At the DFT (PBE) level, WRh in P4/mmm shows an elastic constant C13 of 192.2 GPa, an elastic constant C33 of 493.1 GPa, an elastic constant C44 of 189.0 GPa, a Poisson's ratio (Hill average) of 0.275, a longitudinal speed of sound in a polycrystal of 5.621 km/s and a transverse speed of sound in a polycrystal of 3.133 km/s.
As measured, NiO (Fm-3m) has an ordered moment of 1.8 μB (for Ni, antiferromagnetic). At the rVV10 level, nickel(II) oxide in P4/nmm, tetragonal shows an elastic constant C13 of 50.08 GPa, an elastic constant C33 of 48.77 GPa, an elastic constant C44 of 0.68 GPa and a largest spin moment on one atom of 0.297 μB.